Substitutional selenium on the sulfur site (site 4 of 4) in orthorhombic Mo3ReS8 (space group Pmm2) (1 of 16 replaced) was studied in GFN1-xTB (tight binding) (remark: doubtful: it relaxed to a cell whose proportions differ from the given one's by over 8%), where its density of states within about 0.4 eV of the Fermi energy equals 0.222 states/eV per atom.

Within r2SCAN, orthorhombic P4Sr3 (space group Fdd2) is found to have a formation energy per atom of -1.14 eV atom⁻¹.

Within PBEsol, rhombohedral Ag3PdZn4 (space group R-3m) is found to have a density of states within about 0.4 eV of the Fermi energy of 0.268 states/eV per atom and an energy relative to the composition-weighted average of AgZn and PdZn in their R-3m forms of -10.63 meV atom⁻¹.

The (100) face of monoclinic TaW5 (space group P2/m) (8.2 Å thick film) was studied in EAM (force field), where its γ_surf equals 3.18 J/m^2.

Within PBEsol, the (101) face of tetragonal As2BaCo2 (space group I4/mmm) (7.4 Å thick film) is found to have a density of states within about 0.2 eV of the Fermi energy of 0.566 states/eV per atom and a largest on-site spin moment of 0.000 μ_B.

Within r2SCAN+D4, AlN is found to have a calculated band-gap energy of 4.95 eV. In the lab, it shows a band gap of 6.28 eV.

Within r2SCAN, the (110) face of cubic Fe3Sn (space group Fm-3m) (6.3 Å thick film) (remark: doubtful: it includes the strain energy of another functional's geometry) is found to have a γ_surf of 1.33 J/m^2.

Within PET-OMAD-S (machine-learned potential), SiGe (space group R-3m) is found to have a formation energy per atom of 0.01 eV atom⁻¹.

The (010) surface of Ge2N2O (space group Cmc21) (11.7 Å film) was studied in HSE06@PBE, where its calculated minimum direct band gap equals 3.008 eV.

Within SCAN, a neutral missing antimony atom in trigonal BN2Sb (space group P-3m1) (periodic cell with 32 atoms) is found to have a largest on-site spin moment of 0.723 μ_B.

Within PBEsol, a neutral sulfur antisite on the chlorine site in monoclinic BiClMnS2 (space group C2/m) (30-site supercell, all Δμ = 0 relative to the elemental phases) is found to have a defect formation energy of 0.93 eV.

Ti5CN4 (space group C2/m) was studied in rev-vdW-DF2, where its density of states within about 0.4 eV of the Fermi energy equals 0.361 states/eV per atom.